With HSE06 hybrid DFT, we obtain for interstitial oxygen near the interface of SiO2 with Si0.75Ge0.25(001) pseudomorphically strained to Si (2.5 Å into the Si0.75Ge0.25 from interface 1, bonded to 2 Si at charge 0) (remark: one site in one model; shallow levels aren't counted) a charge state stable throughout the band gap of Si0.75Ge0.25 of 0.00 e.
Calculations on a V_O defect in the vicinity of the interface between HfO2/SiO2 and Si0.75Ge0.25(001) coherently strained to Si (2.5 Å deep in a-SiO2 from interface 1 (top (001) surface of Si0.75Ge0.25), 2-fold Si-coordinated site) with HISS (remark: one site in one model; shallow levels aren't counted) yield a charge state stable throughout the band gap of Si0.75Ge0.25 of 0.00 e.
Calculations on Sb on Si's site near the interface of pseudomorphic Si0.75Ge0.25 on Si(001) (2.0 Å into the Si from interface 1, at a site bonded to 4 Si) with HISS (remark: one site in one model; shallow levels aren't counted) yield a charge state stable throughout the band gap of Si0.75Ge0.25 of 1 e.